barium tungstate (101)/rhombohedral indium monoselenide (0001) junction; r2SCAN+rVV10; W_sep: 0.23 J m⁻²; shortest interatomic distance across the interface: 3.10 Å; interface dipole barrier: -0.28 eV
crystalline WZr/a-ZrO2, with 4.5 O/nm² at the interface; r²SCAN (remark: a learned potential made the glass); Φm of the separated electrode: 4.266 eV; unrelaxed work of separation: 4.217 J m⁻²
crystalline Zr3HfC4 on amorphous HfSiO4 with 2 O/nm² between them; r²SCAN (remark: a learned potential made the glass); Φm of the separated electrode: 4.442 eV; unrelaxed work of separation: 2.513 J m⁻²
Al0.75Ga0.25As0.1875Sb0.8125/Al0.5625Ga0.4375As0.125Sb0.875 on GaSb(110); HSE06 with spin–orbit coupling; CBO (second layer − the first layer): -0.059 eV; VBO (first layer − the second layer): -0.120 eV; calculated bandgap of the first layer: 1.411 eV; calculated bandgap of the second layer: 1.233 eV
Co(0001) on ZnGa2O4(001) (spinel structure); r2SCAN+rVV10 (remark: this method failed a lab check: a work of adhesion's change between two substrates); W_sep: 1.38 J m⁻²; work of adhesion (capped at twice the metal surface energy): 1.38 J m⁻²; wetting angle θ: 117 degrees
cubic carbon(111)/SrCaSn(001) junction; r2SCAN+rVV10; shortest interatomic distance across the interface: 2.25 Å
zinc fluoride (110) (rutile structure) with a titanium(0001) overlayer; r2SCAN+rVV10 (remark: this method failed its lab check); W_sep: 2.21 J m⁻²; work of adhesion (capped at twice the metal surface energy): 2.21 J m⁻²; wetting angle θ: 95 degrees
cubic cadmium sulfide (110)/zinc telluride (110) heterostructure; r2SCAN+rVV10 with HSE06 band edges; VBO (film − the substrate): -1.27 eV
cubic carbon(110)/Cu2SiS3(010) junction; r2SCAN+rVV10; shortest interatomic distance across the interface: 1.84 Å
zinc oxide (0001)–titanium digermanide interface; r2SCAN with HSE06 band edges (remark: this method failed its lab check); electron injection barrier: -0.96 eV; hole injection barrier: 3.46 eV
SiGe(110)–ZrPd3 interface; r2SCAN with HSE06 band edges (remark: this method failed its lab check); electron injection barrier: 0.73 eV; hole injection barrier: 0.30 eV
lithium peroxide (10-10)/strontium metaniobate (011) junction; r2SCAN+rVV10; W_sep: 1.14 J m⁻²; shortest interatomic distance across the interface: 1.97 Å; interface dipole barrier: -0.54 eV
BeNb/a-Al2O3; r²SCAN (remark: a learned potential made the glass); Φm of the separated electrode: 3.870 eV; unrelaxed work of separation: 2.749 J m⁻²
indium tantalate (11-1)/Ag2BaGeS4(001) junction; r2SCAN+rVV10; W_sep: 0.66 J m⁻²; shortest interatomic distance across the interface: 2.37 Å; interface dipole barrier: 0.19 eV
crystalline Hf3AlC4 on amorphous Al2O3 with 4.5 O/nm² between them; r2SCAN with HSE06 band edges (remark: a learned potential made the glass; doubtful); hole injection barrier: 4.729 eV
calcium manganite (100)/Lu2WO6(001) junction; r2SCAN+rVV10; W_sep: 1.86 J m⁻²; shortest interatomic distance across the interface: 1.99 Å; interface dipole barrier: -0.68 eV
α-W(110)/CdZnTe2(100) [zincblende (110)] junction; r2SCAN+rVV10 (remark: this method failed a lab check: work of separation); W_sep: 1.86 J m⁻²
VTc(100)/germanium(100) junction; r2SCAN+rVV10; shortest interatomic distance across the interface: 2.54 Å; interface dipole barrier: -0.52 eV
Ga2AsP(110)–Rh2Ge interface; r2SCAN with HSE06 band edges (remark: this method failed a lab check: a barrier's change between two contacts on one III–V crystal; this method failed a lab check: a barrier's change between two nitrides or other such compounds on Si or Ge); electron injection barrier: 1.06 eV; hole injection barrier: 0.74 eV
O-terminated diamond(001)–NbIr3 interface; r²SCAN; interfacial energy: -0.39 J m⁻²
silver metasilicate (001)/Ca3GeO(100) junction; r2SCAN+rVV10; W_sep: 3.48 J m⁻²; shortest interatomic distance across the interface: 2.25 Å; interface dipole barrier: 1.78 eV
monolayer hafnium diselenide supported on indium(101); r2SCAN+rVV10; unrelaxed work of separation W_sep: 0.470 J m⁻²; interfacial separation d_int: 3.078 Å; contact work function: 3.919 eV; change in E_vac after adding the 2D layer: 0.942 eV
zinc oxide–Mg0.0625Cd0.0625Zn0.875O heterointerface (substrate: ZnO(0001)); HSE06 with spin–orbit coupling (remark: this method failed a lab check: barrier for holes); VBO (first layer − the second layer): 0.010 eV
thorium monophosphide (100)/rubidium fluoride (100) interface; r2SCAN+rVV10 with HSE06 band edges (remark: this method failed a lab check: a barrier's change between two metals on one substrate); electron injection barrier: 0.39 eV; hole injection barrier: 7.35 eV
crystalline MoPt on amorphous ZrO2 with 4.5 O/nm² between them; r²SCAN (remark: a learned potential made the glass; this method failed its lab check); metal gate effective work function: 4.849 eV
BaO-terminated barium titanate (001) (cubic perovskite structure) with a nickel monoaluminide (110) overlayer; r2SCAN+rVV10 with HSE06 band edges (remark: the interface didn't stay intact); electron injection barrier: 0.58 eV
Si→S substitution at the WSi2(110)/Si(001) junction interface, sheet concentration of 1.12×10¹⁴ atoms/cm²; HSE (remark: the reference site may not be converged; an idealized interface; the same calculation in r2SCAN failed its lab check); solute segregation energy ΔE_seg referenced to a bulk-like site in Si: -2.42 eV; segregation energy from bulk WSi2: -2.68 eV; energy to move the dopant from the silicon interior to the WSi2 interior: 0.26 eV
indium arsenide (110)–potassium interface; r2SCAN with HSE06 band edges (remark: this method failed a lab check: a barrier's change between two contacts on one III–V crystal; this method failed a lab check: a barrier's change between two nitrides or other such compounds on Si or Ge); electron injection barrier: -0.77 eV; hole injection barrier: 1.02 eV
F-43m GaP(111)B on F-43m AlAs(111)A, fit 3; r2SCAN+rVV10 with dielectric-dependent hybrid r2SCAN band edges (remark: not checked against measurements); VBO (film − the substrate): 0.11 eV; CBO (film − the substrate): 0.17 eV
AlGaN2(100)/tungsten carbide (11-20) junction; r2SCAN+rVV10 (remark: an idealized interface; this method failed its lab check); inverse interfacial capacitance density in the optical limit: -0.2 m²/F; EOT increase with ions held fixed: -0.1 Å
2D heterostructure gallium(II) sulfide/Mo0.25W0.75Se2; r2SCAN+rVV10 with HSE06 band edges (remark: this method failed a lab check: barrier for holes); VBO (bottom layer − the top layer): 1.471 eV
aluminum antimonide (001)–MnCu2Al interface; r²SCAN; interfacial energy: 1.43 J m⁻²